DFT results

crystal & symmetry & case & functional & formation enthalpy [eV/atom] \\
\hline
HfZrAs & I4/mmm & - & r²SCAN & -0.92 \\
Pr2PbN & P63/mmc & - & r²SCAN & -1.09 \\
KTl$_2$BS$_3$ & No. 8 & - & r²SCAN & -0.73 \\
Sb$_2$(AsO$_4$)(PO$_4$) & No. 11 & - & r²SCAN & -1.69 \\
Rb3Cu3P2 & R-3m & - & r2SCAN+rVV10 & -0.38 \\
NaTl$_2$GaF$_6$ & No. 4 & - & r²SCAN & -2.56 \\
MoAl3 & Immm & no spin & r²SCAN & -0.29 \\
Sn(NH$_2$)$_2$F$_2$ & No. 12 & - & r2SCAN+rVV10 & -1.11 \\
Ti$_2$ReGe$_2$ & No. 127 & spin polarisation off & r²SCAN & -0.53 \\
GeSbAsSe4 & R3m & - & r2SCAN+rVV10 & -0.17 \\
Sr$_3$SnN & No. 221 & - & r²SCAN & -0.78 \\
distrontium nitride (Sr$_2$N) & No. 166 & - & rev-vdW-DF2 & -0.68 \\